With PBEsol, we obtain for titanium orthosilicate (F-43m) a lowest optical phonon frequency at Γ (imaginary shown as negative) of 18.78 cm-1 and an average high-frequency dielectric constant of 2.597.